a shorted capacitor of polar (Pca21) Hf0.5Zr0.5O2 (001) on W(110) and under Mo(110) (8 cation planes thick, ordered alloy, bcc W and bcc Mo strained to fit the film, abrupt single-domain model, polarization counted from cubic fluorite, polarized toward the top interface, at the interface that the polarization points away from) was studied in r2SCAN+rVV10 (remark: not checked against measurements), where its areal density of Zr(film)–W(electrode) contacts equals 13.9 per nm², its length of the shortest contact between zirconium in the film and tungsten in the electrode equals 2.93 Å and its mean separation of film Zr and electrode W atoms in contact across the interface equals 3.41 Å.